Calculated properties

single F atom inserted into amorphous Ta4N5, in one cell, at the highest saddle of the easiest endless path, with nearby atoms Ta 2.18, Ta 2.21, N 2.29, N 2.42, N 2.43 Å away, without zero-point energy
functional: r2SCAN meta-GGA
remark: not checked against measurements; for H in metallic glasses such barriers are mostly above the measured ones; a learned potential made the glass
permeability activation energy E_Φ per atom referenced to F2(g): -1.21 eV

an extra O atom in amorphous Ta4N, in one cell, at the highest saddle of the easiest endless path, with nearby atoms Ta 2.02, Ta 2.05, Ta 2.08, Ta 2.09 Å away, without zero-point energy
functional: r2SCAN meta-GGA
remark: not checked against measurements; for H in metallic glasses such barriers are mostly above the measured ones; a learned potential made the glass
E_a,perm (per atom, vs. triplet O2 gas): -2.56 eV

single C atom inserted into amorphous Ta2N, in one cell, at the highest saddle of the easiest endless path, with nearby atoms Ta 2.01, Ta 2.02, Ta 2.21, Ta 2.25, Ta 2.51 Å away, without zero-point energy
functional: RPBE on rescaled r2SCAN geometries
remark: not checked against measurements; for H in metallic glasses such barriers are mostly above the measured ones; a learned potential made the glass
activation energy of permeation (per atom, from diamond): 0.85 eV
diffusion activation energy: 2.41 eV

single F atom inserted into amorphous Mo2C, in one cell, at the highest saddle of the easiest endless path, with nearby atoms Mo 2.04, Mo 2.06, Mo 2.24, Mo 2.36, Mo 2.49 Å away, without zero-point energy
functional: PBEsol on rescaled r2SCAN geometries
remark: not checked against measurements; an unconverged hop may be higher; for H in metallic glasses such barriers are mostly above the measured ones; a learned potential made the glass
permeability activation energy E_Φ per atom referenced to F2(g): 0.74 eV

an extra H atom in amorphous Pd80Si20, in one cell, at the highest saddle of the easiest endless path, with nearby atoms Pd 1.70, Pd 1.70, Pd 1.70 Å away, without zero-point energy
functional: PBEsol on rescaled r2SCAN geometries
remark: the same calculation in r2SCAN missed its lab check on diffusion barriers; for H in metallic glasses such barriers are mostly above the measured ones; a learned potential made the glass
permeability activation energy E_Φ per atom referenced to H2(g): 0.05 eV
diffusion activation energy: 0.36 eV

an extra C atom in amorphous Ta36Si14N50, in one cell, at the highest saddle of the easiest endless path, with nearby atoms Si 1.84, Ta 2.03, Ta 2.11, Ta 2.37 Å away, without zero-point energy
functional: RPBE on rescaled r2SCAN geometries
remark: not checked against measurements; for H in metallic glasses such barriers are mostly above the measured ones; a learned potential made the glass
activation energy of permeation (per atom, from diamond): 2.61 eV
diffusion activation energy: 2.47 eV

an extra F atom in amorphous WSi2, in one cell, at the highest saddle of the easiest endless path, with nearby atoms Si 1.76, Si 1.98, W 2.45 Å away, without zero-point energy
functional: r2SCAN meta-GGA
remark: not checked against measurements; a cell of the glass isn't fully settled; for H in metallic glasses such barriers are mostly above the measured ones; a learned potential made the glass
permeability activation energy E_Φ per atom referenced to F2(g): -0.09 eV
diffusion activation energy: 2.05 eV

an extra Cl atom in amorphous Ta36Si14N50, in one cell, at the highest saddle of the easiest endless path, with nearby atoms Si 2.12, N 2.29, Ta 2.45, Ta 2.85, Ta 3.09 Å away, without zero-point energy
functional: RPBE on rescaled r2SCAN geometries
remark: not checked against measurements; for H in metallic glasses such barriers are mostly above the measured ones; a learned potential made the glass
permeability activation energy E_Φ per atom referenced to Cl2(g): 4.10 eV

single N atom inserted into amorphous Ti42Si8N50, in one cell, at the highest saddle of the easiest endless path, with nearby atoms Ti 1.94, Si 2.01, Ti 2.06 Å away, without zero-point energy
functional: r2SCAN meta-GGA
remark: not checked against measurements; exchange with the host's own atoms wasn't searched, and may be easier; for H in metallic glasses such barriers are mostly above the measured ones; a learned potential made the glass
permeability activation energy E_Φ per atom referenced to N2(g): 0.32 eV
diffusion activation energy: 2.78 eV

single H atom inserted into amorphous Mo2C, one simulation box, energy maximum along the lowest-barrier percolating route, surrounded by Mo at 1.74, 1.77 and 1.77 Å, before zero-point correction
functional: RPBE on rescaled r2SCAN geometries
remark: not checked against measurements; for H in metallic glasses such barriers are mostly above the measured ones; a learned potential made the glass
permeability activation energy E_Φ per atom referenced to H2(g): 0.75 eV
diffusion activation energy: 0.78 eV

single Cl atom inserted into amorphous Ta2N, in one cell, at the highest saddle of the easiest endless path, with nearby atoms Ta 2.33, Ta 2.45, Ta 2.54, N 2.55, N 2.59, Ta 2.77, Ta 2.79 Å away, without zero-point energy
functional: RPBE on rescaled r2SCAN geometries
remark: not checked against measurements; a saddle's energy may be too low, if the glass itself settled; an unconverged hop may be higher; for H in metallic glasses such barriers are mostly above the measured ones; a learned potential made the glass
permeability activation energy E_Φ per atom referenced to Cl2(g): 2.76 eV

single H atom inserted into amorphous Pd78Cu6Si16, mean of the supercells, without zero-point correction
functional: RPBE on rescaled r2SCAN geometries
remark: the same calculation in r2SCAN missed its lab check on diffusion barriers; for H in metallic glasses such barriers are mostly above the measured ones; a learned potential made the glass
permeability activation energy E_Φ per atom referenced to H2(g): 0.23 eV

an extra N atom in amorphous TaN, mean over cells, without zero-point energy
functional: RPBE on rescaled r2SCAN geometries
remark: not checked against measurements; exchange with the host's own atoms wasn't searched, and may be easier; for H in metallic glasses such barriers are mostly above the measured ones; a learned potential made the glass
permeability activation energy E_Φ per atom referenced to N2(g): 1.63 eV

single C atom inserted into amorphous W2N, in one cell, at the highest saddle of the easiest endless path, with nearby atoms W 1.97, W 2.05, W 2.13, W 2.13, W 2.13 Å away, without zero-point energy
functional: r2SCAN meta-GGA
remark: not checked against measurements; for H in metallic glasses such barriers are mostly above the measured ones; a learned potential made the glass
activation energy of permeation (per atom, from diamond): 2.24 eV
diffusion activation energy: 2.51 eV

single N atom inserted into amorphous MoN, one simulation box, energy maximum along the lowest-barrier percolating route, surrounded by Mo at 1.86, 2.03 and 2.26 Å, before zero-point correction
functional: r2SCAN meta-GGA
remark: not checked against measurements; the glass itself settled at a saddle, which makes this unsure; one hop may have a higher saddle; the chain of hops may not join up in DFT; exchange with the host's own atoms wasn't searched, and may be easier; for H in metallic glasses such barriers are mostly above the measured ones; a learned potential made the glass
permeability activation energy E_Φ per atom referenced to N2(g): 1.80 eV

single Cl atom inserted into amorphous Ti42Si8N50, mean of the supercells, without zero-point correction
functional: r2SCAN meta-GGA
remark: not checked against measurements; the glass itself settled at a saddle, which makes this unsure; for H in metallic glasses such barriers are mostly above the measured ones; a learned potential made the glass
permeability activation energy E_Φ per atom referenced to Cl2(g): 2.05 eV